At the GGA-PBEsol level, Cu2RuSc8 (110) [C2/m, #12] (slab thickness = 8.9 Å) shows a work function Φ of 3.20 eV.